First-principles data

Q: What does v2-sregTM give for ordered TiW$_{0.5}$Mo$_{0.5}$SSe$_3$ (Pmm2, no. 25) (-1% biaxial strain parallel to (010))?
A: The near-Fermi-level density of states (DOS, window half-width ≈ 0.4 eV) is 0.532 states/eV per atom.

Task: estimate the r2SCAN+D3(BJ)-ATM result for Ag2LiRhH6 (P-3m1).
Answer: hole effective mass m$_h$* harmonically averaged over directions 0.506 mₑ and maximum zone-centre phonon frequency ω$_{max}$ of the modelled cell 1822 cm-1

Task: estimate the r2SCAN+SOC result for ordered GeS$_{0.75}$Se$_{0.25}$ (I4/mmm, no. 139).
Answer: calculated energy gap 0.00 eV

Q: What does PBEsol give for scheelite-type LuVO$_4$?
A: The Voigt–Reuss–Hill shear modulus is 62.01 GPa, the Young's modulus (Voigt–Reuss–Hill average) is 165.0 GPa, the second-order elastic constant C$_{11}$ is 269.8 GPa, the second-order elastic constant C$_{12}$ is 132.9 GPa and the second-order elastic constant C$_{13}$ is 107.6 GPa.

Q: What does LDA give for WVTe$_4$ (R3m, no. 160) (remark: doubtful: it includes the strain energy of another functional's geometry)?
A: The formation energy per atom is -0.12 eV atom⁻¹.

Task: estimate the PBEsol result for CdBe$_3$S$_3$Se (Pmm2, no. 25) (under uniaxial strain of +3% in the [100] direction, other dimensions fixed).
Answer: strain energy per atom 6.371 meV atom⁻¹ and uniaxial normal stress (compression negative) 4.043 GPa

Task: estimate the r2SCAN result for SnCdS2 (P3m1).
Answer: frequency of the lowest Γ-point optical mode (negative values denote imaginary frequencies) 42.30 cm-1

Task: estimate the PBEsol result for Li$_3$Sb (Immm, no. 71).
Answer: Voigt–Reuss–Hill shear modulus 27.92 GPa, Young's modulus (Voigt–Reuss–Hill average) 65.79 GPa, Voigt-Reuss-Hill Poisson ratio ν$_{VRH}$ 0.178, longitudinal wave velocity of the polycrystalline aggregate 4.538 km s⁻¹, isotropic aggregate V$_S$ 2.840 km s⁻¹ and θ$_D$ from elastic constants 361.5 K

Task: estimate the PET-OMat-S (machine-learned potential) result for Mg2Cd2S3Se (P3m1).
Answer: bulk modulus B 51 GPa

Q: What does RPA@r2SCAN give for ZrSi$_2$O$_6$ (P$\bar{3}$1m, no. 162)?
A: The formation energy per atom is -3.18 eV atom⁻¹.

Q: What does HSE06 give for InGa$_5$Bi$_6$ (P3m1, no. 156)?
A: The formation energy per atom is -0.04 eV atom⁻¹.

Q: What does r2SCAN give for TiCu$_4$Al$_3$ (I4/mmm, no. 139)?
A: The frequency of the lowest Γ-point optical mode (negative values denote imaginary frequencies) is 114.5 cm-1.

Task: estimate the HSE06 result for PtNi2Co3 (P4/mmm) (remark: doubtful: it relaxed to a cell whose proportions differ from the given one's by over 8%).
Answer: near-Fermi-level density of states (DOS, window half-width ≈ 0.2 eV) 0.353 states/eV per atom, spin polarization around the Fermi energy -35.21 % and largest local magnetic moment (spin contribution) 2.384 Bohr magnetons

Q: What does HSE06 give for Ti4AuAg (P4/mmm)?
A: The near-Fermi-level density of states (DOS, window half-width ≈ 0.2 eV) is 0.325 states/eV per atom.

Task: estimate the r2SCAN+rVV10 result for Ga$_3$Al$_2$P$_4$N (R3m, no. 160).
Answer: formation energy per atom -0.47 eV atom⁻¹

Q: What does PBEsol+SOC give for NaFePb$_2$O$_6$ (R3, no. 146)?
A: The near-Fermi-level density of states (DOS, window half-width ≈ 0.2 eV) is 0.333 states/eV per atom, the largest local magnetic moment (spin contribution) is 1.975 Bohr magnetons and the magnitude of the largest atomic orbital magnetic moment is 0.004 Bohr magnetons.